Calculated properties

crystal & space group & case & functional & remark & result \\
\hline
L12 FeNi$_3$ & Pm$\bar{3}$m & dilute-limit Si incorporation & r²SCAN & it replaces Fe; with a chemical potential of -0.51 eV for the replaced atom & heat of solution from its element -1.43 eV \\
La$_3$TiBi$_5$ & P6$_3$/mcm & dilute-limit Si incorporation & r²SCAN+rVV10 & it replaces Bi; with a chemical potential of -0.22 eV for the replaced atom & heat of solution from its element 0.54 eV \\
LaRh$_3$Si$_2$ & Imma & dilute-limit P incorporation & r²SCAN & it replaces Si; with a chemical potential of -2.19 eV for the replaced atom & heat of solution from its element -2.13 eV \\
Cu$_3$AsS$_4$ & P$\bar{4}$3m & dilute-limit Ni incorporation & r²SCAN & it replaces As; with a chemical potential of -0.7 eV for the replaced atom & heat of solution from its element -1.21 eV \\
TaRu$_3$ & P$\bar{6}$m2 & dilute-limit Ba incorporation & r²SCAN & it replaces Ru; with a chemical potential of 0.0 eV for the replaced atom & heat of solution from its element 4.49 eV \\
PrAs & Fm-3m & dilute Al solute & r²SCAN+rVV10 & it replaces As; with a chemical potential of -3.55 eV for the replaced atom & heat of solution from its element 0.56 eV \\
ScZrMo$_4$ & F$\bar{4}$3m & dilute-limit Mn incorporation & r²SCAN & it replaces Mo; with a chemical potential of 0.0 eV for the replaced atom & heat of solution from its element 0.15 eV \\
Ta$_3$B$_2$ & P4/mbm & dilute-limit Ir incorporation & r²SCAN & it replaces Ta; with a chemical potential of -0.17 eV for the replaced atom & heat of solution from its element -0.19 eV \\
Pt & - & dilute-limit Mo incorporation & r²SCAN & it replaces Pt & heat of solution from its element -1.79 eV; heat of solution at saturation 0.14 eV; change of volume -0.3 Å³ per solute atom; strongest binding with a neighbouring vacancy -0.11 eV \\
Zr$_3$RuO & Cmcm & dilute-limit Co incorporation & r²SCAN & it replaces Ru; with a chemical potential of -1.31 eV for the replaced atom & heat of solution from its element -0.71 eV \\
V$_{12}$Al$_3$C$_8$ & P6$_3$/mcm & dilute-limit Si incorporation & r²SCAN & it replaces Al; with a chemical potential of -0.76 eV for the replaced atom & heat of solution from its element -0.63 eV \\
CoGa$_3$ & P4$_2$/mnm & dilute-limit Mn incorporation & r²SCAN & it replaces Co; with a chemical potential of -0.75 eV for the replaced atom & heat of solution from its element -0.36 eV \\
Mn$_3$IrGe & P2$_1$3 & dilute-limit Mo incorporation & r²SCAN & it replaces Mn; with a chemical potential of -0.2 eV for the replaced atom & heat of solution from its element 0.51 eV \\
MoN & P6$_3$/mmc & dilute-limit Co incorporation & r²SCAN & it replaces Mo; with a chemical potential of 0.0 eV for the replaced atom & heat of solution from its element 0.65 eV \\
NiPd$_2$Te$_2$ & Ibam & dilute-limit Mn incorporation & r²SCAN & it replaces Pd; with a chemical potential of -0.42 eV for the replaced atom & heat of solution from its element -0.41 eV \\
W$_2$N & P6$_3$/mmc & dilute-limit Ag incorporation & r²SCAN & it replaces W; with a chemical potential of 0.0 eV for the replaced atom & heat of solution from its element 2.00 eV \\
D023-ZrGa$_3$ & - & dilute-limit Mo incorporation & r²SCAN & it replaces Zr; with a chemical potential of -2.09 eV for the replaced atom & heat of solution from its element 0.33 eV \\
CaPd$_2$P$_2$ & I4/mmm & dilute fluorine replacing phosphorus & r²SCAN & with a chemical potential of -0.46 eV for the replaced atom & heat of solution from its element -1.79 eV \\
Zr$_5$Te$_4$ & I4/m & dilute-limit Ir incorporation & r²SCAN & it replaces Te; with a chemical potential of -2.06 eV for the replaced atom & heat of solution from its element 0.07 eV \\
Ti$_5$Ge$_3$ & P6$_3$/mcm & dilute-limit Sc incorporation & r²SCAN & it replaces Ti; with a chemical potential of -0.82 eV for the replaced atom & heat of solution from its element -1.03 eV \\
ScGe$_2$ & Cmcm & dilute carbon replacing germanium & r²SCAN & with a chemical potential of 0.0 eV for the replaced atom & heat of solution from its element 2.41 eV \\
NbS & P$\bar{6}$m2 & dilute calcium replacing niobium & r²SCAN & with a chemical potential of -0.09 eV for the replaced atom & heat of solution from its element -1.19 eV \\
AlB2-type MnB$_2$ & - & dilute scandium replacing manganese & r²SCAN & with a chemical potential of -0.86 eV for the replaced atom & heat of solution from its element -1.96 eV \\
fcc Ir & Fm-3m & dilute Ag solute & r²SCAN & it replaces Ir & heat of solution from its element 1.55 eV; heat of solution at saturation 1.55 eV; change of volume 2.3 Å³ per solute atom; strongest binding with a neighbouring vacancy 0.08 eV \\
Hf$_2$Si & I4/mcm & dilute-limit Sr incorporation & r²SCAN & it replaces Hf; with a chemical potential of -0.52 eV for the replaced atom & heat of solution from its element 3.49 eV \\
ordered InSb$_{0.75}$As$_{0.25}$ & P$\bar{4}$3m & dilute-limit Cu incorporation & r²SCAN+rVV10 & it replaces In; with a chemical potential of -0.4 eV for the replaced atom & heat of solution from its element 1.12 eV \\
HfMn6Ge6 & P6/mmm & dilute Ga solute & r²SCAN & it replaces Ge; with a chemical potential of 0.0 eV for the replaced atom & heat of solution from its element -0.15 eV \\
alpha-Nb$_2$C & Pnma & dilute-limit Si incorporation & r²SCAN & it replaces C; with a chemical potential of -1.77 eV for the replaced atom & heat of solution from its element 1.23 eV \\
Zr$_4$CuP & P4/mcc & dilute-limit Si incorporation & r²SCAN & it replaces P; with a chemical potential of -3.6 eV for the replaced atom & heat of solution from its element -2.72 eV \\
Ti4GeSi7 & I212121 & dilute In solute & r²SCAN & it replaces Ge; with a chemical potential of 0.0 eV for the replaced atom & heat of solution from its element 1.37 eV \\
BaMg$_2$Ge$_2$ & I4/mmm & dilute boron replacing germanium & r²SCAN & with a chemical potential of -0.59 eV for the replaced atom & heat of solution from its element 1.80 eV \\
orthorhombic NiGe & Pnma & dilute Ta solute & r²SCAN & it replaces Ni; with a chemical potential of -0.53 eV for the replaced atom & heat of solution from its element 1.05 eV \\